Relaxed structures from a DFT study of these cases, among others:
- the reaction O(surface) + 2 HCl(g) → 2 Cl(surface) + H2O(g) on initially bare rutile SnO2(110), after replacing 0.8 O per nm² by 2 Cl each
- the reaction O(surface) + Cl2(g) → 2 Cl(surface) + 1/2 O2(g) on initially bare rutile SnO2(110), after replacing 0.8 O per nm² by 2 Cl each
- the reaction O(surface) + 2 HCl(g) → 2 Cl(surface) + H2O(g) on initially bare rutile SnO2(110), after replacing 1.6 O per nm² by 2 Cl each
- the reaction O(surface) + Cl2(g) → 2 Cl(surface) + 1/2 O2(g) on initially bare rutile SnO2(110), after replacing 1.6 O per nm² by 2 Cl each
- the reaction O(surface) + 2 HCl(g) → 2 Cl(surface) + H2O(g) on initially bare rutile SnO2(110), after replacing 2.3 O per nm² by 2 Cl each
- the reaction O(surface) + Cl2(g) → 2 Cl(surface) + 1/2 O2(g) on initially bare rutile SnO2(110), after replacing 2.3 O per nm² by 2 Cl each
- the removal of one surface atom as SnCl4(g) on initially bare rutile SnO2(110), after replacing 2.3 O per nm² by 2 Cl each
- the reaction O(surface) + 2 HCl(g) → 2 Cl(surface) + H2O(g) on initially bare rutile SnO2(110), after replacing 3.1 O per nm² by 2 Cl each

They can include metastable forms and reference structures, such as a clean host or a free molecule. Learned potentials proposed many of the starting structures, and made any amorphous part.

The surface at one coverage (Cl2O95Sn48), relaxed in r2SCAN+rVV10 with the first 72 atoms held:
145
Lattice="11.7086 0 0 4.0184 10.9974 0 0 0 32" pbc="T T F"
O 7.163 0.916 2
O 9.784 2.749 2
O 12.405 4.582 2
O 3.318 6.415 2
O 5.939 8.248 2
O 8.56 10.081 2
Sn 5.852 0 3.164
Sn 8.473 1.833 3.164
Sn 11.095 3.666 3.164
Sn 13.716 5.498 3.164
Sn 4.628 7.331 3.164
Sn 7.25 9.164 3.164
O 9.682 0.104 3.285
O 4.644 1.728 3.286
O 12.303 1.937 3.285
O 7.265 3.561 3.286
O 3.216 3.77 3.285
O 9.886 5.394 3.286
O 5.837 5.603 3.285
O 12.507 7.226 3.286
O 8.458 7.436 3.285
O 3.42 9.059 3.286
O 11.079 9.269 3.285
O 6.041 10.892 3.286
Sn 11.706 0 3.57
Sn 2.619 1.833 3.57
Sn 5.24 3.666 3.57
Sn 7.861 5.498 3.57
Sn 10.482 7.331 3.57
Sn 13.104 9.164 3.57
O 7.163 0.916 4.616
O 9.784 2.749 4.616
O 12.405 4.582 4.616
O 3.318 6.415 4.616
O 5.939 8.248 4.616
O 8.56 10.08 4.616
O 11.706 0 5.556
O 2.619 1.833 5.556
O 5.24 3.666 5.556
O 7.861 5.499 5.556
O 10.482 7.332 5.556
O 13.103 9.165 5.556
Sn 7.163 0.916 6.634
Sn 9.784 2.749 6.634
Sn 12.405 4.582 6.634
Sn 3.317 6.415 6.634
Sn 5.939 8.248 6.634
Sn 8.56 10.081 6.634
O 9.226 0.756 6.745
O 5.099 1.077 6.744
O 11.847 2.589 6.745
O 7.72 2.91 6.744
O 2.76 4.421 6.745
O 10.341 4.743 6.744
O 5.381 6.254 6.745
O 12.962 6.576 6.744
O 8.002 8.087 6.745
O 3.875 8.409 6.744
O 10.623 9.92 6.745
O 6.496 10.242 6.744
Sn 1.308 0.916 6.898
Sn 3.929 2.749 6.898
Sn 6.551 4.582 6.898
Sn 9.172 6.415 6.898
Sn 11.793 8.248 6.898
Sn 14.414 10.081 6.898
O 11.706 0 8.166
O 2.619 1.833 8.166
O 5.24 3.666 8.166
O 7.861 5.498 8.166
O 10.482 7.331 8.166
O 13.104 9.164 8.166
O 7.197 0.927 8.726
O 12.383 4.553 8.726
O 3.309 6.434 8.713
O 5.927 8.265 8.719
O 8.545 10.096 8.713
O 9.79 2.74 8.75
Sn 5.86 0.008 9.961
Sn 13.705 5.494 9.961
Sn 4.626 7.331 9.986
Sn 7.25 9.167 9.986
O 4.688 1.678 10.121
Sn 8.491 1.85 10.061
Sn 11.072 3.655 10.061
O 3.18 3.831 10.11
O 5.793 5.665 10.121
O 12.539 7.168 10.121
O 8.415 7.499 10.121
O 11.034 9.323 10.11
O 9.657 0.151 10.191
Sn 2.63 1.843 10.22
O 12.267 1.977 10.191
O 7.299 3.514 10.154
Sn 5.24 3.672 10.247
O 9.919 5.346 10.154
Sn 7.858 5.503 10.25
Sn 10.476 7.333 10.247
O 3.461 9.014 10.181
Sn 13.091 9.158 10.22
O 6.07 10.838 10.181
Sn 11.704 0.003 10.263
O 7.145 0.887 11.315
O 12.439 4.589 11.315
O 3.312 6.414 11.317
O 5.94 8.246 11.324
O 8.562 10.086 11.317
O 9.787 2.744 11.43
O 2.691 1.853 12.227
O 13.06 9.104 12.227
O 5.208 3.711 12.262
O 7.82 5.558 12.259
O 10.451 7.378 12.262
O 4.031 10.977 12.372
Sn 7.158 0.91 13.298
Sn 12.412 4.584 13.298
Sn 3.312 6.418 13.302
Sn 5.944 8.24 13.303
Sn 8.559 10.087 13.302
O 7.696 2.84 13.446
O 10.415 4.741 13.447
O 9.176 0.751 13.483
O 11.869 2.634 13.484
Sn 9.769 2.77 13.545
Sn 1.398 0.997 13.589
O 5.131 1.023 13.586
O 2.727 4.483 13.607
O 5.326 6.324 13.622
O 13.002 6.527 13.586
O 7.956 8.163 13.622
O 3.904 8.381 13.565
O 10.577 9.972 13.607
Sn 14.308 10.024 13.589
O 6.512 10.205 13.565
Sn 3.969 2.78 13.727
Sn 6.562 4.577 13.706
Sn 9.173 6.402 13.706
Sn 11.75 8.221 13.727
O 2.649 1.827 14.857
O 5.258 3.688 14.897
O 7.86 5.5 14.865
O 10.455 7.322 14.897
O 13.098 9.135 14.856
Cl 4.051 10.947 15.42
Cl 9.751 2.791 15.894

The surface at one coverage (Cl4O94Sn48), relaxed in r2SCAN+rVV10 with the first 72 atoms held:
146
Lattice="11.7086 0 0 4.0184 10.9974 0 0 0 32" pbc="T T F"
O 7.163 0.916 2
O 9.784 2.749 2
O 12.405 4.582 2
O 3.318 6.415 2
O 5.939 8.248 2
O 8.56 10.081 2
Sn 5.852 0 3.164
Sn 8.473 1.833 3.164
Sn 11.095 3.666 3.164
Sn 13.716 5.498 3.164
Sn 4.628 7.331 3.164
Sn 7.25 9.164 3.164
O 9.682 0.104 3.285
O 4.644 1.728 3.286
O 12.303 1.937 3.285
O 7.265 3.561 3.286
O 3.216 3.77 3.285
O 9.886 5.394 3.286
O 5.837 5.603 3.285
O 12.507 7.226 3.286
O 8.458 7.436 3.285
O 3.42 9.059 3.286
O 11.079 9.269 3.285
O 6.041 10.892 3.286
Sn 11.706 0 3.57
Sn 2.619 1.833 3.57
Sn 5.24 3.666 3.57
Sn 7.861 5.498 3.57
Sn 10.482 7.331 3.57
Sn 13.104 9.164 3.57
O 7.163 0.916 4.616
O 9.784 2.749 4.616
O 12.405 4.582 4.616
O 3.318 6.415 4.616
O 5.939 8.248 4.616
O 8.56 10.08 4.616
O 11.706 0 5.556
O 2.619 1.833 5.556
O 5.24 3.666 5.556
O 7.861 5.499 5.556
O 10.482 7.332 5.556
O 13.103 9.165 5.556
Sn 7.163 0.916 6.634
Sn 9.784 2.749 6.634
Sn 12.405 4.582 6.634
Sn 3.317 6.415 6.634
Sn 5.939 8.248 6.634
Sn 8.56 10.081 6.634
O 9.226 0.756 6.745
O 5.099 1.077 6.744
O 11.847 2.589 6.745
O 7.72 2.91 6.744
O 2.76 4.421 6.745
O 10.341 4.743 6.744
O 5.381 6.254 6.745
O 12.962 6.576 6.744
O 8.002 8.087 6.745
O 3.875 8.409 6.744
O 10.623 9.92 6.745
O 6.496 10.242 6.744
Sn 1.308 0.916 6.898
Sn 3.929 2.749 6.898
Sn 6.551 4.582 6.898
Sn 9.172 6.415 6.898
Sn 11.793 8.248 6.898
Sn 14.414 10.081 6.898
O 11.706 0 8.166
O 2.619 1.833 8.166
O 5.24 3.666 8.166
O 7.861 5.498 8.166
O 10.482 7.331 8.166
O 13.104 9.164 8.166
O 7.193 0.938 8.719
O 12.374 4.561 8.719
O 3.348 6.437 8.719
O 8.529 10.06 8.719
O 9.783 2.75 8.751
O 5.938 8.248 8.751
Sn 5.852 0 9.937
Sn 13.715 5.499 9.937
O 4.682 1.673 10.09
Sn 8.491 1.845 10.059
Sn 11.076 3.654 10.059
O 3.176 3.826 10.09
O 12.546 7.171 10.09
Sn 4.646 7.344 10.059
Sn 7.231 9.152 10.059
O 11.04 9.325 10.09
O 9.656 0.154 10.182
Sn 2.627 1.839 10.218
O 12.265 1.979 10.182
O 7.302 3.52 10.182
Sn 5.231 3.66 10.218
O 9.912 5.345 10.182
O 5.81 5.653 10.182
Sn 10.491 7.338 10.218
O 8.42 7.478 10.182
O 3.457 9.018 10.182
Sn 13.095 9.159 10.218
O 6.067 10.843 10.182
Sn 11.706 0 10.263
Sn 7.861 5.499 10.263
O 7.133 0.896 11.302
O 12.435 4.603 11.302
O 3.288 6.394 11.302
O 8.589 10.102 11.302
O 9.784 2.75 11.426
O 5.939 8.248 11.426
O 2.678 1.876 12.224
O 5.179 3.625 12.224
O 10.542 7.374 12.224
O 13.043 9.123 12.224
O 11.706 0.001 12.36
O 7.861 5.499 12.36
Sn 7.154 0.911 13.285
Sn 12.413 4.588 13.285
Sn 3.309 6.41 13.285
Sn 8.567 10.087 13.285
O 9.167 0.752 13.457
O 11.871 2.644 13.459
Sn 9.783 2.749 13.528
O 7.696 2.856 13.457
O 10.4 4.747 13.459
O 5.321 6.251 13.458
O 8.026 8.143 13.459
Sn 5.938 8.248 13.528
O 3.851 8.354 13.457
O 6.555 10.246 13.458
Sn 1.398 0.98 13.578
O 5.135 1.025 13.594
O 2.723 4.474 13.595
Sn 6.461 4.52 13.578
Sn 9.261 6.478 13.578
O 12.999 6.524 13.594
O 10.587 9.973 13.595
Sn 14.324 10.019 13.578
Sn 3.929 2.75 13.736
Sn 11.793 8.248 13.736
O 2.612 1.828 14.87
O 5.247 3.671 14.87
O 10.475 7.327 14.87
O 13.111 9.17 14.87
Cl 11.706 0.001 15.385
Cl 7.86 5.499 15.385
Cl 9.779 2.748 15.882
Cl 5.936 8.247 15.882

The surface at one coverage (Cl6O93Sn48), relaxed in r2SCAN+rVV10 with the first 72 atoms held:
147
Lattice="11.7086 0 0 4.0184 10.9974 0 0 0 32" pbc="T T F"
O 7.163 0.916 2
O 9.784 2.749 2
O 12.405 4.582 2
O 3.318 6.415 2
O 5.939 8.248 2
O 8.56 10.081 2
Sn 5.852 0 3.164
Sn 8.473 1.833 3.164
Sn 11.095 3.666 3.164
Sn 13.716 5.498 3.164
Sn 4.628 7.331 3.164
Sn 7.25 9.164 3.164
O 9.682 0.104 3.285
O 4.644 1.728 3.286
O 12.303 1.937 3.285
O 7.265 3.561 3.286
O 3.216 3.77 3.285
O 9.886 5.394 3.286
O 5.837 5.603 3.285
O 12.507 7.226 3.286
O 8.458 7.436 3.285
O 3.42 9.059 3.286
O 11.079 9.269 3.285
O 6.041 10.892 3.286
Sn 11.706 0 3.57
Sn 2.619 1.833 3.57
Sn 5.24 3.666 3.57
Sn 7.861 5.498 3.57
Sn 10.482 7.331 3.57
Sn 13.104 9.164 3.57
O 7.163 0.916 4.616
O 9.784 2.749 4.616
O 12.405 4.582 4.616
O 3.318 6.415 4.616
O 5.939 8.248 4.616
O 8.56 10.08 4.616
O 11.706 0 5.556
O 2.619 1.833 5.556
O 5.24 3.666 5.556
O 7.861 5.499 5.556
O 10.482 7.332 5.556
O 13.103 9.165 5.556
Sn 7.163 0.916 6.634
Sn 9.784 2.749 6.634
Sn 12.405 4.582 6.634
Sn 3.317 6.415 6.634
Sn 5.939 8.248 6.634
Sn 8.56 10.081 6.634
O 9.226 0.756 6.745
O 5.099 1.077 6.744
O 11.847 2.589 6.745
O 7.72 2.91 6.744
O 2.76 4.421 6.745
O 10.341 4.743 6.744
O 5.381 6.254 6.745
O 12.962 6.576 6.744
O 8.002 8.087 6.745
O 3.875 8.409 6.744
O 10.623 9.92 6.745
O 6.496 10.242 6.744
Sn 1.308 0.916 6.898
Sn 3.929 2.749 6.898
Sn 6.551 4.582 6.898
Sn 9.172 6.415 6.898
Sn 11.793 8.248 6.898
Sn 14.414 10.081 6.898
O 11.706 0 8.166
O 2.619 1.833 8.166
O 5.24 3.666 8.166
O 7.861 5.498 8.166
O 10.482 7.331 8.166
O 13.104 9.164 8.166
O 7.152 0.932 8.738
O 9.789 2.742 8.734
O 12.394 4.597 8.738
O 3.323 6.408 8.734
O 5.928 8.263 8.738
O 8.565 10.074 8.734
Sn 5.865 0.011 10.037
Sn 8.458 1.825 10.037
Sn 11.107 3.677 10.037
Sn 13.7 5.491 10.037
Sn 4.641 7.343 10.037
Sn 7.234 9.156 10.037
Sn 11.705 0.002 10.196
O 9.638 0.144 10.151
O 4.665 1.677 10.162
O 12.28 1.992 10.151
O 7.306 3.524 10.162
Sn 5.239 3.668 10.196
O 3.172 3.81 10.151
O 9.907 5.342 10.162
O 5.814 5.658 10.151
O 12.548 7.189 10.162
Sn 10.481 7.333 10.196
O 8.414 7.476 10.151
O 3.441 9.008 10.162
O 11.056 9.324 10.151
O 6.082 10.855 10.162
Sn 2.616 1.837 10.251
Sn 7.858 5.503 10.251
Sn 13.101 9.168 10.251
O 9.798 2.728 11.302
O 3.332 6.394 11.302
O 8.574 10.06 11.302
O 7.159 0.922 11.414
O 12.401 4.588 11.414
O 5.935 8.254 11.414
O 5.243 3.661 12.19
O 10.486 7.327 12.19
O 4.02 10.992 12.19
O 2.592 1.871 12.345
O 7.835 5.537 12.345
O 13.077 9.202 12.345
Sn 9.797 2.731 13.278
Sn 3.331 6.396 13.278
Sn 8.573 10.062 13.278
O 5.058 1.019 13.446
O 7.789 2.928 13.448
O 10.3 4.685 13.446
O 13.031 6.594 13.448
O 3.834 8.35 13.446
O 6.565 10.26 13.448
O 9.232 0.796 13.494
Sn 7.144 0.942 13.533
O 11.808 2.597 13.492
O 2.766 4.462 13.494
Sn 12.387 4.608 13.533
O 5.342 6.263 13.492
O 8.008 8.127 13.494
Sn 5.92 8.274 13.533
O 10.584 9.929 13.492
Sn 1.256 0.878 13.588
Sn 3.984 2.785 13.588
Sn 6.498 4.543 13.588
Sn 9.226 6.451 13.588
Sn 11.741 8.209 13.588
Sn 14.469 10.117 13.588
O 5.259 3.639 14.814
O 10.501 7.305 14.814
O 4.035 10.971 14.814
Cl 2.651 1.787 15.44
Cl 7.894 5.452 15.44
Cl 13.136 9.118 15.44
Cl 7.109 0.985 15.885
Cl 12.351 4.65 15.885
Cl 5.885 8.316 15.885

The surface at one coverage (Cl8O92Sn48), relaxed in r2SCAN+rVV10 with the first 72 atoms held:
148
Lattice="11.7086 0 0 4.0184 10.9974 0 0 0 32" pbc="T T F"
O 7.163 0.916 2
O 9.784 2.749 2
O 12.405 4.582 2
O 3.318 6.415 2
O 5.939 8.248 2
O 8.56 10.081 2
Sn 5.852 0 3.164
Sn 8.473 1.833 3.164
Sn 11.095 3.666 3.164
Sn 13.716 5.498 3.164
Sn 4.628 7.331 3.164
Sn 7.25 9.164 3.164
O 9.682 0.104 3.285
O 4.644 1.728 3.286
O 12.303 1.937 3.285
O 7.265 3.561 3.286
O 3.216 3.77 3.285
O 9.886 5.394 3.286
O 5.837 5.603 3.285
O 12.507 7.226 3.286
O 8.458 7.436 3.285
O 3.42 9.059 3.286
O 11.079 9.269 3.285
O 6.041 10.892 3.286
Sn 11.706 0 3.57
Sn 2.619 1.833 3.57
Sn 5.24 3.666 3.57
Sn 7.861 5.498 3.57
Sn 10.482 7.331 3.57
Sn 13.104 9.164 3.57
O 7.163 0.916 4.616
O 9.784 2.749 4.616
O 12.405 4.582 4.616
O 3.318 6.415 4.616
O 5.939 8.248 4.616
O 8.56 10.08 4.616
O 11.706 0 5.556
O 2.619 1.833 5.556
O 5.24 3.666 5.556
O 7.861 5.499 5.556
O 10.482 7.332 5.556
O 13.103 9.165 5.556
Sn 7.163 0.916 6.634
Sn 9.784 2.749 6.634
Sn 12.405 4.582 6.634
Sn 3.317 6.415 6.634
Sn 5.939 8.248 6.634
Sn 8.56 10.081 6.634
O 9.226 0.756 6.745
O 5.099 1.077 6.744
O 11.847 2.589 6.745
O 7.72 2.91 6.744
O 2.76 4.421 6.745
O 10.341 4.743 6.744
O 5.381 6.254 6.745
O 12.962 6.576 6.744
O 8.002 8.087 6.745
O 3.875 8.409 6.744
O 10.623 9.92 6.745
O 6.496 10.242 6.744
Sn 1.308 0.916 6.898
Sn 3.929 2.749 6.898
Sn 6.551 4.582 6.898
Sn 9.172 6.415 6.898
Sn 11.793 8.248 6.898
Sn 14.414 10.081 6.898
O 11.706 0 8.166
O 2.619 1.833 8.166
O 5.24 3.666 8.166
O 7.861 5.498 8.166
O 10.482 7.331 8.166
O 13.104 9.164 8.166
O 9.769 2.771 8.72
O 5.953 8.227 8.72
O 7.137 0.9 8.756
O 12.429 4.6 8.756
O 3.293 6.397 8.756
O 8.585 10.098 8.756
Sn 8.453 1.819 10.013
Sn 11.114 3.68 10.013
Sn 4.608 7.318 10.013
Sn 7.269 9.178 10.013
Sn 5.852 0 10.144
O 9.661 0.162 10.134
O 12.256 1.977 10.134
Sn 13.715 5.499 10.144
O 3.466 9.021 10.134
O 6.061 10.836 10.134
Sn 11.706 0 10.233
O 4.678 1.686 10.163
Sn 2.611 1.828 10.189
O 7.287 3.521 10.185
Sn 5.231 3.66 10.227
O 3.187 3.817 10.162
O 9.916 5.359 10.185
Sn 7.861 5.499 10.209
O 5.806 5.639 10.184
O 12.535 7.18 10.163
Sn 10.491 7.338 10.227
O 8.435 7.477 10.184
Sn 13.111 9.17 10.189
O 11.044 9.312 10.162
O 9.764 2.777 11.275
O 5.958 8.22 11.275
O 7.193 0.935 11.423
O 12.377 4.56 11.423
O 3.345 6.438 11.423
O 8.529 10.063 11.423
O 2.58 1.806 12.173
O 13.142 9.191 12.173
O 11.706 0 12.314
O 5.211 3.646 12.301
O 7.861 5.499 12.285
O 10.511 7.352 12.301
Sn 9.774 2.763 13.244
Sn 5.948 8.235 13.244
O 9.27 0.827 13.428
O 5.122 1.084 13.408
O 11.765 2.573 13.428
O 2.775 4.441 13.408
O 12.947 6.556 13.408
O 3.957 8.425 13.428
O 10.6 9.913 13.408
O 6.453 10.17 13.428
Sn 7.179 0.891 13.537
Sn 3.834 2.682 13.55
O 7.76 2.945 13.485
Sn 6.525 4.565 13.517
Sn 12.423 4.558 13.537
O 10.295 4.717 13.485
O 5.428 6.281 13.485
Sn 3.299 6.44 13.537
Sn 9.197 6.433 13.517
O 7.962 8.053 13.485
Sn 11.889 8.315 13.55
Sn 8.543 10.107 13.537
Sn 1.336 0.936 13.574
Sn 14.386 10.061 13.574
O 2.588 1.812 14.793
O 13.134 9.186 14.793
Cl 5.203 3.64 15.387
Cl 7.861 5.499 15.412
Cl 10.52 7.358 15.387
Cl 11.706 0 15.45
Cl 7.366 0.956 15.878
Cl 12.298 4.405 15.878
Cl 3.424 6.593 15.878
Cl 8.357 10.041 15.878

The surface at one coverage (Cl12O90Sn48), relaxed in r2SCAN+rVV10 with the first 72 atoms held:
150
Lattice="11.7086 0 0 4.0184 10.9974 0 0 0 32" pbc="T T F"
O 7.163 0.916 2
O 9.784 2.749 2
O 12.405 4.582 2
O 3.318 6.415 2
O 5.939 8.248 2
O 8.56 10.081 2
Sn 5.852 0 3.164
Sn 8.473 1.833 3.164
Sn 11.095 3.666 3.164
Sn 13.716 5.498 3.164
Sn 4.628 7.331 3.164
Sn 7.25 9.164 3.164
O 9.682 0.104 3.285
O 4.644 1.728 3.286
O 12.303 1.937 3.285
O 7.265 3.561 3.286
O 3.216 3.77 3.285
O 9.886 5.394 3.286
O 5.837 5.603 3.285
O 12.507 7.226 3.286
O 8.458 7.436 3.285
O 3.42 9.059 3.286
O 11.079 9.269 3.285
O 6.041 10.892 3.286
Sn 11.706 0 3.57
Sn 2.619 1.833 3.57
Sn 5.24 3.666 3.57
Sn 7.861 5.498 3.57
Sn 10.482 7.331 3.57
Sn 13.104 9.164 3.57
O 7.163 0.916 4.616
O 9.784 2.749 4.616
O 12.405 4.582 4.616
O 3.318 6.415 4.616
O 5.939 8.248 4.616
O 8.56 10.08 4.616
O 11.706 0 5.556
O 2.619 1.833 5.556
O 5.24 3.666 5.556
O 7.861 5.499 5.556
O 10.482 7.332 5.556
O 13.103 9.165 5.556
Sn 7.163 0.916 6.634
Sn 9.784 2.749 6.634
Sn 12.405 4.582 6.634
Sn 3.317 6.415 6.634
Sn 5.939 8.248 6.634
Sn 8.56 10.081 6.634
O 9.226 0.756 6.745
O 5.099 1.077 6.744
O 11.847 2.589 6.745
O 7.72 2.91 6.744
O 2.76 4.421 6.745
O 10.341 4.743 6.744
O 5.381 6.254 6.745
O 12.962 6.576 6.744
O 8.002 8.087 6.745
O 3.875 8.409 6.744
O 10.623 9.92 6.745
O 6.496 10.242 6.744
Sn 1.308 0.916 6.898
Sn 3.929 2.749 6.898
Sn 6.551 4.582 6.898
Sn 9.172 6.415 6.898
Sn 11.793 8.248 6.898
Sn 14.414 10.081 6.898
O 11.706 0 8.166
O 2.619 1.833 8.166
O 5.24 3.666 8.166
O 7.861 5.498 8.166
O 10.482 7.331 8.166
O 13.104 9.164 8.166
O 7.162 0.917 8.759
O 9.784 2.75 8.759
O 12.405 4.582 8.759
O 3.317 6.415 8.759
O 5.938 8.248 8.759
O 8.56 10.081 8.759
Sn 5.852 0 10.088
Sn 8.473 1.833 10.088
Sn 11.094 3.666 10.088
Sn 13.715 5.499 10.088
Sn 4.628 7.332 10.088
Sn 7.249 9.165 10.088
Sn 11.706 0 10.195
O 9.654 0.143 10.166
O 4.67 1.69 10.166
Sn 2.619 1.833 10.195
O 12.276 1.976 10.166
O 7.292 3.523 10.166
Sn 5.24 3.666 10.195
O 3.188 3.809 10.166
O 9.913 5.355 10.166
Sn 7.861 5.499 10.195
O 5.809 5.642 10.166
O 12.534 7.188 10.166
Sn 10.482 7.332 10.195
O 8.431 7.475 10.166
O 3.446 9.021 10.166
Sn 13.103 9.165 10.195
O 11.052 9.308 10.166
O 6.068 10.854 10.166
O 7.162 0.916 11.402
O 9.784 2.749 11.402
O 12.405 4.582 11.402
O 3.317 6.415 11.402
O 5.939 8.248 11.402
O 8.56 10.081 11.402
O 11.706 0 12.243
O 2.619 1.833 12.243
O 5.24 3.666 12.243
O 7.861 5.499 12.243
O 10.482 7.332 12.243
O 13.103 9.165 12.243
O 9.236 0.741 13.37
O 5.088 1.092 13.37
O 11.858 2.574 13.37
O 7.71 2.925 13.37
O 2.77 4.407 13.37
O 10.331 4.758 13.37
O 5.391 6.24 13.37
O 12.952 6.591 13.37
O 8.012 8.073 13.37
O 3.865 8.423 13.37
O 10.634 9.906 13.37
O 6.486 10.256 13.37
Sn 1.308 0.917 13.473
Sn 7.162 0.916 13.491
Sn 3.929 2.749 13.473
Sn 9.784 2.749 13.491
Sn 6.551 4.582 13.473
Sn 12.405 4.582 13.491
Sn 3.317 6.415 13.491
Sn 9.172 6.415 13.473
Sn 5.939 8.248 13.491
Sn 11.793 8.248 13.473
Sn 8.56 10.081 13.491
Sn 14.414 10.081 13.473
Cl 11.706 0 15.35
Cl 2.619 1.833 15.35
Cl 5.24 3.666 15.35
Cl 7.861 5.499 15.35
Cl 10.482 7.332 15.35
Cl 13.103 9.165 15.35
Cl 7.163 0.917 15.831
Cl 9.784 2.75 15.831
Cl 12.405 4.583 15.831
Cl 3.318 6.416 15.831
Cl 5.939 8.248 15.831
Cl 8.56 10.081 15.831

The surface at one coverage (Cl18O87Sn48), relaxed in r2SCAN+rVV10 with the first 72 atoms held:
153
Lattice="11.7086 0 0 4.0184 10.9974 0 0 0 32" pbc="T T F"
O 7.163 0.916 2
O 9.784 2.749 2
O 12.405 4.582 2
O 3.318 6.415 2
O 5.939 8.248 2
O 8.56 10.081 2
Sn 5.852 0 3.164
Sn 8.473 1.833 3.164
Sn 11.095 3.666 3.164
Sn 13.716 5.498 3.164
Sn 4.628 7.331 3.164
Sn 7.25 9.164 3.164
O 9.682 0.104 3.285
O 4.644 1.728 3.286
O 12.303 1.937 3.285
O 7.265 3.561 3.286
O 3.216 3.77 3.285
O 9.886 5.394 3.286
O 5.837 5.603 3.285
O 12.507 7.226 3.286
O 8.458 7.436 3.285
O 3.42 9.059 3.286
O 11.079 9.269 3.285
O 6.041 10.892 3.286
Sn 11.706 0 3.57
Sn 2.619 1.833 3.57
Sn 5.24 3.666 3.57
Sn 7.861 5.498 3.57
Sn 10.482 7.331 3.57
Sn 13.104 9.164 3.57
O 7.163 0.916 4.616
O 9.784 2.749 4.616
O 12.405 4.582 4.616
O 3.318 6.415 4.616
O 5.939 8.248 4.616
O 8.56 10.08 4.616
O 11.706 0 5.556
O 2.619 1.833 5.556
O 5.24 3.666 5.556
O 7.861 5.499 5.556
O 10.482 7.332 5.556
O 13.103 9.165 5.556
Sn 7.163 0.916 6.634
Sn 9.784 2.749 6.634
Sn 12.405 4.582 6.634
Sn 3.317 6.415 6.634
Sn 5.939 8.248 6.634
Sn 8.56 10.081 6.634
O 9.226 0.756 6.745
O 5.099 1.077 6.744
O 11.847 2.589 6.745
O 7.72 2.91 6.744
O 2.76 4.421 6.745
O 10.341 4.743 6.744
O 5.381 6.254 6.745
O 12.962 6.576 6.744
O 8.002 8.087 6.745
O 3.875 8.409 6.744
O 10.623 9.92 6.745
O 6.496 10.242 6.744
Sn 1.308 0.916 6.898
Sn 3.929 2.749 6.898
Sn 6.551 4.582 6.898
Sn 9.172 6.415 6.898
Sn 11.793 8.248 6.898
Sn 14.414 10.081 6.898
O 11.706 0 8.166
O 2.619 1.833 8.166
O 5.24 3.666 8.166
O 7.861 5.498 8.166
O 10.482 7.331 8.166
O 13.104 9.164 8.166
O 7.17 0.885 8.765
O 9.805 2.692 8.764
O 12.436 4.556 8.76
O 3.327 6.423 8.763
O 5.918 8.274 8.771
O 8.557 10.088 8.772
O 9.938 5.339 10.022
Sn 8.469 1.819 10.092
O 7.298 3.482 10.077
Sn 11.092 3.66 10.053
Sn 2.023 5.502 10.068
O 5.807 5.644 10.131
O 12.541 7.176 10.106
Sn 4.638 7.322 10.111
Sn 10.472 7.342 10.098
O 8.43 7.479 10.118
Sn 7.25 9.158 10.103
Sn 9.87 10.995 10.102
O 9.652 0.124 10.228
O 4.68 1.693 10.19
Sn 2.632 1.837 10.196
O 12.283 1.979 10.19
Sn 5.267 3.674 10.222
O 3.198 3.813 10.195
Sn 7.877 5.477 10.238
O 3.436 9.013 10.223
O 11.052 9.303 10.173
O 6.074 10.86 10.188
Sn 4.02 10.99 10.194
Sn 13.092 9.139 10.259
O 7.181 0.896 11.422
O 9.81 2.764 11.431
O 12.383 4.592 11.412
O 3.292 6.402 11.427
O 5.935 8.257 11.429
O 8.579 10.056 11.432
O 11.707 0.023 12.246
O 7.98 5.353 12.178
O 2.651 1.876 12.252
O 5.344 3.718 12.278
Cl 10.49 6.941 12.374
O 13.027 9.059 12.367
O 5.126 1.094 13.324
O 6.507 10.243 13.329
O 9.244 0.678 13.388
O 11.873 2.595 13.445
O 2.785 4.382 13.424
Sn 12.499 4.554 13.44
O 5.397 6.262 13.376
O 3.824 8.394 13.351
O 10.644 9.879 13.44
Sn 14.415 10.039 13.443
Sn 1.358 0.911 13.451
Sn 7.168 0.893 13.512
Sn 9.789 2.615 13.495
Sn 4.032 2.776 13.46
O 7.774 2.863 13.474
Sn 6.755 4.699 13.53
Sn 3.36 6.38 13.526
Sn 5.837 8.278 13.545
Sn 8.575 10.154 13.539
O 12.993 6.535 13.61
Cl 8.167 7.769 13.605
Sn 11.796 8.246 13.895
Cl 10.22 4.886 14.209
Cl 2.643 1.82 15.315
Cl 5.243 3.602 15.328
Cl 4.1 10.969 15.283
Cl 13.305 9.245 15.501
Cl 7.676 5.397 15.588
Cl 10.643 7.488 15.781
Cl 7.168 0.857 15.851
Cl 3.383 6.354 15.871
Cl 5.829 8.35 15.885
Cl 8.482 10.195 15.873
Cl 9.878 2.378 16
Cl 12.703 4.471 16.194
Sn 11.351 3.56 17.976
Cl 11.799 1.358 18.512
Cl 9.337 4.528 18.517
Cl 12.736 4.628 19.51
